Computed values

orthorhombic CdHgZnTe3 in Imm2, #44 by DFT-PBEsol (remark: doubtful: the gap is so narrow that the bands may be inverted) → hole eff. mass (directional harmonic avg.) 0.059 mₑ
Y2GeO5 in Cmc21 by SG4 (remark: doubtful) → hole eff. mass (directional harmonic avg.) 1.671 mₑ
tetragonal Cs2Mg2PSb in P4mm, #99 by TASK → hole eff. mass (directional harmonic avg.) 0.768 mₑ
trigonal TiGe2O6 in P-31m, #162 by r2SCAN+rVV10 → hole eff. mass (directional harmonic avg.) 1.055 mₑ
tetragonal Ga2GeTe in I-42d, #122 by DFT-r2SCAN → hole eff. mass (directional harmonic avg.) 0.099 mₑ, frequency of the highest optical mode at Γ in the computed cell 291.6 cm^-1
monoclinic CaInO2Br in C2/m, #12 by DFT-r2SCAN → hole eff. mass (directional harmonic avg.) 2.482 mₑ
K2SiCl6 in Fm-3m by WC (remark: doubtful) → hole eff. mass (directional harmonic avg.) 1.366 mₑ
orthorhombic Pd3MgO6 in Cmmm, #65 by DFT-r2SCAN (remark: doubtful) → hole eff. mass (directional harmonic avg.) 1.477 mₑ
BeZnS2 in I-42d by r2SCAN-L → hole eff. mass (directional harmonic avg.) 0.680 mₑ
trigonal SnPbSi2Se6 in P312, #149 by HLE17 → hole eff. mass (directional harmonic avg.) 1.462 mₑ
Sc2YAl2N5 in R-3m by DFT-r2SCAN → hole eff. mass (directional harmonic avg.) 0.456 mₑ
triclinic K2Ag2Cd2SeS3 in P1, #1 by DFT-PBEsol → hole eff. mass (directional harmonic avg.) 0.920 mₑ, isotropic shear modulus μ (Hill approximation) 7.96 GPa, Hill Young's modulus EH 21.16 GPa, frequency of the highest optical mode at Γ in the computed cell 344.8 cm^-1, isotropic Poisson ratio (VRH) 0.329, longitudinal sound speed in the polycrystalline material 2.660 km s⁻¹